Computed values

Crystal	Space group	Case	Functional	Workfunction [eV]	experiment
Pd21Ge8	I41/a	(100) surface, ending in 0.5 Pd (out of PdGe) over Ge	r2SCAN	4.63	-
orthorhombic AlNi₂ScY	Imm2, No. 44	(0 0 1)-oriented surface, half a plane of Sc termination above Y	r2SCAN	3.04	-
Ni2In-type GaMnPt	-	(101̄0)-oriented surface, PtGa termination above PtGa	r2SCAN	4.45	-
HfTi2N	Cmmm	(110) surface, ending in Ti over N	r2SCAN	3.15	-
rhombohedral CHf₅N₄	R3̄m, No. 166	(101̄1)-oriented surface, N termination above Hf, N, Hf and C	r2SCAN	3.69	-
cubic Cr₄CuSe₈Zn	F4̄3m, No. 216	(1 1 0)-oriented surface, CuZnCr₂Se₄ termination above 2 Se	r2SCAN	5.42	-
Ta3Ni2Si	Fd-3m	(100) surface, ending in 2 Ni over Ta	r2SCAN	4.66	-
Y2Rh2CuSi3	Amm2	(011) surface, ending in Y over Rh, Si and Cu	r2SCAN	3.31	-
tetragonal ytterbium nickel borocarbide	I4/mmm, No. 139	(0 0 1)-oriented surface, B termination above 2 Ni	r2SCAN	5.46	-
MoFe2B4	Immm	(112) surface, ending in B over FeB	r2SCAN	4.81	-
orthorhombic AsSc₃Se₂	Immm, No. 71	(0 1 0)-oriented surface, AsSc3Se2 termination above AsSc3Se2	r2SCAN	3.11	-
21R-SiC	R3m	(10-11) surface, ending in C over Si, C, Si and C	r2SCAN	4.85	SiC (alpha, P63mc): work function = 4.6 eV (300 K)
monoclinic Au₂Ba₈IrPt	P2/m, No. 10	(0 0 1)-oriented surface, 2 Ba termination above 2 Ba and IrPt	r2SCAN	2.32	-
orthorhombic Ca₂InN	Cmcm, No. 63	(0 1 0)-oriented surface, In termination above In	r2SCAN	4.25	-
Mg3FeAl9Si5	P-62m	(0001) surface, ending in 2 Si over 3 Al	r2SCAN	4.56	-
Pd2Si	P-62m	(11-21) surface, ending in PdSi over 3 Pd	r2SCAN	4.86	Pd2Si (P-62m): work function = 5.1 eV (approximate mid-value of reported values)
tetragonal PSTh	P4/nmm, No. 129	(1 0 0)-oriented surface, PSTh termination above PSTh	r2SCAN	4.20	-
orthorhombic ordered Ta₀.₂Nb₀.₈C	Immm, No. 71	(1 0 5)-oriented surface, TaNb₄C₅ termination above TaNb₄C₅	r2SCAN	3.61	-
monoclinic Fe₆Ge₅	C2/m, No. 12	(0 2 1)-oriented surface, 3 Ge termination above 2 Fe	r2SCAN	4.70	-
orthorhombic LaMgRh	Pnma, No. 62	(1 0 1)-oriented surface, Mg termination above Rh	r2SCAN	3.04	-
tetragonal yttrium tetraboride	P4/mbm, No. 127	(1 1 0)-oriented surface, Y₂B₂ termination above B	r2SCAN	2.87	YB4 (phase not stated): work function = 3.2 eV (1530 to 1890 K, Richardson value, powder cathode on Ta after conditioning, thermionic emission)
tetragonal BeMgP₄Sn₂	I4̄, No. 82	(1 0 1)-oriented surface, half a plane of Mg termination above P	r2SCAN	4.69	-
rhombohedral AsCuGeSe	R3m, No. 160	(101̄1)-oriented surface, Se termination above Ge	r2SCAN	5.24	-
tetragonal AsLa₄Se₃	I4/mmm, No. 139	(1 0 1)-oriented surface, LaSe termination above LaSe and LaAs	r²SCAN+rVV10	2.27	-